Simulation summary

SevenNet-l3i5 (machine-learned potential) predicts that cubic perovskite AgMgF3 (Pm-3m) (on the lattice of NaMgF3) has a VRH shear modulus G of 38.54 GPa, an E_Hill of 100.6 GPa, an elastic constant C11 of 151.4 GPa, an elastic constant C12 of 53.70 GPa, an elastic constant C44 of 32.87 GPa and a ν (Hill average) of 0.306. SevenNet-l3i5 (machine-learned potential) gives HfNbNi2 (No. 123) a VRH shear modulus G of 27.85 GPa, an E_Hill of 79.28 GPa, an elastic constant C11 of 190.6 GPa, an elastic constant C12 of 149.5 GPa, an elastic constant C13 of 164.5 GPa and an elastic constant C33 of 233.3 GPa. SevenNet-0 (machine-learned potential) predicts that PtPdNi2Ge4 (No. 6) has a VRH shear modulus G of 27.02 GPa, an E_Hill of 75.98 GPa, a ν (Hill average) of 0.406, a polycrystalline longitudinal elastic wave velocity v_l of 4.185 km/s, a speed of sound (shear waves, polycrystal) of 1.665 km/s and a Debye temperature derived from elastic moduli of 227.2 K. SevenNet-0 (machine-learned potential) gives GeHfO4 (No. 65) a VRH shear modulus G of 106.2 GPa, an E_Hill of 271.9 GPa, a ν (Hill average) of 0.281, a polycrystalline longitudinal elastic wave velocity v_l of 6.686 km/s, a speed of sound (shear waves, polycrystal) of 3.693 km/s and a Debye temperature derived from elastic moduli of 547.5 K. PET-OMat-S (machine-learned potential) predicts that Sn3Ge2Si (Imm2) has a VRH shear modulus G of 31.40 GPa and an E_Hill of 77.10 GPa. PET-MAD-S 1.6 (machine-learned potential) gives SnGeSi4 (No. 20) a VRH shear modulus G of 44.74 GPa, an E_Hill of 111.9 GPa, an ω_max(Γ) of the simulation cell of 460.9 cm-1, a ΔE vs. Imm2 order of -6.527 meV/atom, a ν (Hill average) of 0.250 and an empirically estimated Vickers hardness of 6.755 GPa. SevenNet-0+D3(BJ) (machine-learned potential) predicts that CdZn3O4 (No. 8) (P1 order with 46% unlike pairs) has a VRH shear modulus G of 30.18 GPa, an E_Hill of 83.96 GPa, an ω_max(Γ) of the simulation cell of 518.5 cm-1, a ΔE vs. Cm order of -8.761 meV/atom, a ν (Hill average) of 0.391 and a polycrystalline longitudinal elastic wave velocity v_l of 5.358 km/s. PET-OMAD-S (machine-learned potential) predicts that TaNb4P5 (No. 187) has a VRH shear modulus G of 102.5 GPa, an E_Hill of 258.3 GPa, an elastic constant C11 of 244.2 GPa, an elastic constant C12 of 108.1 GPa, an elastic constant C13 of 148.7 GPa and an elastic constant C33 of 362.7 GPa. DFT (LDA) predicts that NbAs (No. 109) has a VRH shear modulus G of 98.01 GPa, an E_Hill of 250.0 GPa, an elastic constant C11 of 305.3 GPa, an elastic constant C12 of 162.1 GPa, an elastic constant C13 of 126.4 GPa and an elastic constant C33 of 248.2 GPa. DFT (PBE) predicts that In3GaP2As2 (R3m) has a VRH shear modulus G of 30.66 GPa, an E_Hill of 77.80 GPa, an elastic constant C11 of 102.0 GPa, an elastic constant C12 of 35.54 GPa, an elastic constant C13 of 29.38 GPa and an elastic constant C33 of 112.4 GPa. PET-MAD-S 1.6+D3(BJ) (machine-learned potential) gives YGaAlN3 (No. 8) a VRH shear modulus G of 75.33 GPa and an E_Hill of 197.2 GPa. PET-OMat-S (machine-learned potential) gives Mn6GaBi (No. 187) a VRH shear modulus G of 23.10 GPa, an E_Hill of 62.50 GPa, an elastic constant C11 of 86.57 GPa, an elastic constant C12 of 71.49 GPa, an elastic constant C13 of 37.94 GPa and an elastic constant C33 of 180.0 GPa.